HSE06 gives MgPb4S3Se2 (No. 160) an electron effective mass of 0.88 m_e.

r2SCAN predicts that Ga2Al4P3Sb3 (No. 115) (-2.4% biaxial strain parallel to (001)) has an electron effective mass of 0.28 m_e.

rVV10 gives C2H6Br5SeTa (No. 36) (+1.6% biaxial strain parallel to (100)) (remark: doubtful) an electron effective mass of 4.03 m_e.

PBEsol gives orthorhombic antiperovskite Sr3SiO (remark: doubtful: the gap is so narrow that the bands may be inverted) an electron effective mass of 0.11 m_e.

MS2 gives AlB2P2Sb (No. 156) an electron effective mass of 0.36 m_e.

WC predicts that MgHg2Te3 (Cc) has an electron effective mass of 0.04 m_e.

HSE06 predicts that Ta2O5 (C2/m) has an electron effective mass of 0.72 m_e.

rSCAN gives ordered Al0.6In0.4N (No. 71) (at the lattice parameters of Sc3In2N5) an electron effective mass of 0.14 m_e.

r2SCAN predicts that cadmoselite (CdSe) has an electron effective mass of 0.10 m_e. In the lab, it shows an electron mass of 0.13 m_e (mean value).

HSE06 predicts that Cu2SiSeS2 (Cc) has an electron effective mass of 0.24 m_e.

LDA predicts that PbSb2O6 (No. 162) (pressurized to 7.5 GPa) has an electron effective mass of 0.46 m_e.

rVV10 gives C16H10CdN4S4 (No. 5) (remark: doubtful) an electron effective mass of 1.05 m_e.

r2SCAN predicts that K4Au2PBi (No. 38) (+2% strain along [100], no Poisson relaxation) has an electron effective mass of 0.42 m_e.

PBEsol predicts that BeCd2Te2Se (Cm) has an electron effective mass of 0.10 m_e.

r2SCAN+rVV10 predicts that Pb4Sb6S13 (P1) has an electron effective mass of 0.37 m_e.

AM05 gives Tl3WO3F3 (No. 146) (pressurized to 4 GPa) an electron effective mass of 0.66 m_e.

LDA gives C3I3N3 (R-3c) (at 3 GPa) an electron effective mass of 0.73 m_e.

WC predicts that ScAgSe2 (No. 166) has an electron effective mass of 1.06 m_e.

r2SCAN predicts that Bi2CN2O2 (P63/mmc) (remark: doubtful) has an electron effective mass of 0.66 m_e.

LDA gives C2H8NO2P (P21/c) an electron effective mass of 0.82 m_e.

LDA gives CTe2 (Pbcn) (remark: doubtful) an electron effective mass of 0.66 m_e.

r2SCAN+rVV10 predicts that C4H5NO3 (No. 19) (pressurized to 3 GPa) (remark: doubtful) has an electron effective mass of 5.08 m_e.

TASK predicts that KHF2 (P63/mmc) has an electron effective mass of 0.72 m_e.

SOGGA gives C22H10Cl4N2 (No. 2) (pressurized to 4 GPa) an electron effective mass of 1.18 m_e.

TM predicts that ZrPtSn2S8 (No. 12) has an electron effective mass of 0.41 m_e.

HSE06+D3 predicts that HgO (No. 154) (-1.5% biaxial strain parallel to (10-10)) has an electron effective mass of 1.26 m_e.

r2SCAN+D3(BJ) gives InGaS3 (No. 36) (-0.5% [001] uniaxial strain) an electron effective mass of 0.24 m_e.

LDA gives HfSiO4 (No. 65) (+2.4% equibiaxial strain in (010), other strain components zero) an electron effective mass of 0.48 m_e.

PBEsol gives ordered Mg0.4Hg0.4Zn0.2Te (No. 119) (+2% biaxial strain parallel to (001)) an electron effective mass of 0.06 m_e.

PBEsol gives BaMgF4 (No. 63) (+3% strain along [010], no Poisson relaxation) an electron effective mass of 0.51 m_e.

rVV10 gives C12H4F4Br2O2 (No. 2) (remark: doubtful) an electron effective mass of 2.04 m_e.

PBEsol gives Sr3MoO6 (No. 14) (+1% biaxial strain parallel to (100)) an electron effective mass of 0.96 m_e.